{"compound": "wurtzite LiBr", "system": "(10-10) slab, film thickness 10.7 Å", "method": "GGA-PBE", "remark": "doubtful: it includes the strain energy of another functional's geometry", "surface energy per unit area [J m⁻²]": 0.17}
{"compound": "baddeleyite-type TiO2", "system": "(001) slab, film thickness 4.9 Å", "method": "LDA+U", "remark": "doubtful: the cells may differ in a second way, such as a distortion that only some of them made, so their differences needn't come from the stated change", "calculated E_gap [eV]": 2.94, "observed": "bulk TiO2 (phase not stated): band gap 3.0 eV (298 K)"}
{"compound": "W3Ge2Si4", "space_group": "No. 12", "system": "(010) slab, film thickness 6.9 Å", "method": "GGA-PBEsol", "surface energy per unit area [J m⁻²]": 2.31}
{"compound": "Si3Ge5", "space_group": "Pmm2", "system": "neutral Si vacancy (next to 3 Ge and 1 Si), under +0.75% of biaxial strain in the (100) plane ({110} on the underlying cubic axes), 32-atom cell", "method": "GGA-PBEsol", "mean outward relaxation of the nearest neighbours around the defect [Å]": -0.221, "max. displacement of host atoms [Å]": 0.274}
{"compound": "TiW6", "space_group": "C2/m", "system": "(110) surface, 13.0 Å film", "method": "SevenNet-l3i5 (machine-learned potential)", "surface energy per unit area [J m⁻²]": 4.05}
{"compound": "CuAuSb2", "space_group": "No. 164", "system": "(10-10) slab, film thickness 3.8 Å", "method": "GGA-PBE", "electronic DOS in a window of about ±0.2 eV centered on the Fermi energy [states/eV per atom]": 0.253}
{"compound": "AlScY2O6", "space_group": "No. 146", "system": "neutral missing O atom (v_O) (next to 1 Al, 1 Sc and 2 Y), relative to the pure elements, supercell of 40 atoms", "method": "GGA-PBEsol", "energy of formation [eV]": 6.62}
{"compound": "IrCo2NiAl4", "space_group": "Pmm2", "system": "neutral Al vacancy (next to 2 Co, 4 Ir and 2 Ni), 32-atom cell", "method": "GGA-PBEsol", "electronic DOS in a window of about ±0.4 eV centered on the Fermi energy [states/eV per atom]": 0.456, "spin polarization around the Fermi energy [%]": 5.80, "largest local magnetic moment (spin contribution) [Bohr magnetons]": 0.221}
{"compound": "Au3Ca3PSb2", "space_group": "No. 174", "method": "GGA-PBEsol", "ρ [g/cm³]": 8.296, "mean nearest-neighbour (NN) spacing [Å]": 2.771, "lattice parameter a [Å]": 7.289, "cell parameter along the c axis [Å]": 4.288, "average distance d_avg from Au to the 4 nearest atoms [Å]": 2.804}
{"compound": "GeSb2Se2Te2", "space_group": "No. 160", "system": "two-dimensional crystal, 2-layer-thick film", "method": "HSE03", "remark": "doubtful: the step to a band edge, which was taken from another method's bands, may not hold here", "calculated E_gap [eV]": 0.21}
{"compound": "SnPbSSe", "space_group": "No. 160", "system": "neutral Sn-on-Se antisite defect (Sn_Se), relative to the pure elements, supercell of 28 atoms", "method": "LDA", "remark": "doubtful: it includes the strain energy of another functional's geometry", "energy of formation [eV]": 1.86}
{"compound": "TiGeSi", "space_group": "No. 15", "method": "GGA-PBEsol", "electronic DOS in a window of about ±0.2 eV centered on the Fermi energy [states/eV per atom]": 0.360}
{"compound": "Al2InSc2N5", "space_group": "No. 12", "system": "(100) slab, film thickness 17.6 Å", "method": "GGA-PBEsol", "electron affinity χ [eV]": 3.50}
{"compound": "Nb2C", "space_group": "No. 164", "system": "(11-20) slab, film thickness 6.3 Å", "method": "GGA-PBE", "WF [eV]": 3.35}
{"compound": "1T-TiS2", "system": "neutral Ti interstitial (Ti_i), biaxial ε∥ = +3% on (0001), 27 atoms/cell", "method": "GFN1-xTB (tight binding)", "remark": "doubtful: it relaxed to a cell whose proportions differ from the given one's by over 8%", "electronic DOS in a window of about ±0.4 eV centered on the Fermi energy [states/eV per atom]": 0.921}
{"compound": "NbTaLiNaO6", "space_group": "No. 146", "method": "MACE-MPA-0 (machine-learned potential)", "C44 [GPa]": 20.21, "highest Γ-point phonon frequency of the simulation cell [cm-1]": 769.6, "energy relative to the composition-weighted average of NaLiNb2O6 and NaLiTa2O6 in their R3 forms [meV atom⁻¹]": -2.264, "isotropic Poisson ratio (VRH)": 0.291, "longitudinal wave speed cL in a polycrystal [km s⁻¹]": 4.812, "speed of sound (shear waves, polycrystal) [km s⁻¹]": 2.612}
{"compound": "3C-SiC", "system": "(110) slab, 7.7 Å layer with hydrogen surface passivation", "method": "HSE06@PBE", "ionisation energy [eV]": 5.70}
{"compound": "TiPbBa2O6", "space_group": "No. 225", "system": "neutral missing O atom (v_O), relative to the pure elements, supercell of 30 atoms", "method": "SevenNet-l3i5 (machine-learned potential)", "energy of formation [eV]": 2.38}
{"compound": "Sn4Rb2Cl5Br5", "space_group": "No. 8", "method": "GGA-PBEsol", "heat of formation [eV per atom]": -1.41}
{"compound": "Ga2AlInO6", "space_group": "No. 146", "method": "PBE+D3(BJ)", "remark": "doubtful: it includes the strain energy of another functional's geometry", "energy relative to the composition-weighted average of InGa3O6 and InAl3O6 in their R3 forms [meV atom⁻¹]": 4.586}
{"compound": "WSeTe", "space_group": "No. 186", "system": "two-dimensional crystal, 2-layer-thick film", "method": "r2SCAN+rVV10", "calculated E_gap [eV]": 0.73}
{"compound": "ZnSiN2", "space_group": "No. 156", "system": "(11-20) slab, film thickness 7.7 Å", "method": "GGA-PBE", "ionisation energy [eV]": 5.21}
{"compound": "In5Mg", "space_group": "No. 189", "system": "neutral Mg-on-In antisite defect (Mg_In) (next to 10 In and 2 Mg), cell size N_atoms = 36", "method": "r²SCAN", "electronic DOS in a window of about ±0.4 eV centered on the Fermi energy [states/eV per atom]": 0.450}
{"compound": "Ir2MgSi", "space_group": "No. 225", "system": "neutral Si-on-Ir antisite defect (Si_Ir), relative to the pure elements, supercell of 32 atoms", "method": "r²SCAN", "energy of formation [eV]": 3.00}